| formula | symmetry | method | average DOS within approximately ±0.2 eV of the Fermi level [states/eV per atom] |
|---|---|---|---|
| BiHgLaO | P4/nmm, #129 | r²SCAN+rVV10 | 0.138 |